{"formula": "amorphous InGaZnO4", "case": "Zn atom (bonded to 4 O; 2.07 Å from the defect) at an O vacancy (charge +2; the missing O was bonded to 1 Ga and 3 Zn; nearest metals Zn at 2.1 Å, Zn at 2.1 Å, Ga at 2.1 Å, Zn at 2.3 Å and Ga at 3.1 Å)", "xc": "HSE06 on r2SCAN geometries", "remark": "such values missed their lab check; a learned potential made the glass; the sign means little, as η is near 1", "⁶⁷Zn quadrupolar coupling constant C_Q [MHz]": -23.4}
{"formula": "a-InZnO (In:Zn = 1:3)", "case": "Zn atom (bonded to 4 O; 3.08 Å from the defect) at an O vacancy holding one H (charge +1; as H on metal; the missing O was bonded to 1 In and 3 Zn; nearest metals Zn at 1.9 Å, Zn at 2.0 Å, In at 2.3 Å, Zn at 2.4 Å and Zn at 3.1 Å)", "xc": "LAK on r2SCAN geometries", "remark": "such values missed their lab check; a learned potential made the glass", "⁶⁷Zn quadrupolar coupling constant C_Q [MHz]": 11.9}
{"formula": "amorphous In-Ga-Zn-O (In:Ga:Zn = 3:1:2)", "case": "Zn atom (bonded to 4 O at 1.86 to 2.05 Å), defect-free quenched configuration #3", "xc": "r2SCAN with semicore states", "remark": "such values missed their lab check; a learned potential made the glass", "⁶⁷Zn quadrupolar coupling constant C_Q [MHz]": -27.0}
{"formula": "amorphous In-Ga-Zn-O (In:Ga:Zn = 1:1:2)", "case": "Zn atom (bonded to 4 O; 1.75 Å from the defect) at an O vacancy (charge +2; the missing O was bonded to 1 In, 1 Ga and 2 Zn; nearest metals Zn at 1.7 Å, In at 2.3 Å, Ga at 2.5 Å, Zn at 3.1 Å and Zn at 3.3 Å)", "xc": "HSE06 on r2SCAN geometries", "remark": "such values missed their lab check; a learned potential made the glass; includes a lasting rearrangement of the glass; the sign means little, as η is near 1", "⁶⁷Zn quadrupolar coupling constant C_Q [MHz]": -19.5}
{"formula": "amorphous In-Ga-Zn-O (In:Ga:Zn = 1:3:6)", "case": "Zn atom (bonded to 4 O at 1.93 to 2.11 Å), defect-free quenched configuration #3", "xc": "HSE06 on r2SCAN geometries", "remark": "such values missed their lab check; a learned potential made the glass", "⁶⁷Zn quadrupolar coupling constant C_Q [MHz]": 21.9}
{"formula": "amorphous In-Ga-Zn oxide (In:Ga:Zn = 1:1:4)", "case": "Zn atom (with a share of the trapped electrons; neighbours O at 1.98, 2.03 and 2.03 Å; nearest metal Zn at 2.52 Å; 1.76 Å from the defect) at an O vacancy (charge 0; the missing O was bonded to 4 Zn; nearest metals Zn at 1.5 Å, Zn at 1.8 Å, Zn at 1.9 Å, Zn at 3.2 Å and Zn at 3.3 Å)", "xc": "LAK on r2SCAN geometries", "remark": "such values missed their lab check; a learned potential made the glass", "⁶⁷Zn quadrupolar coupling constant C_Q [MHz]": 12.7, "asymmetry parameter η of the electric field gradient tensor": 0.53}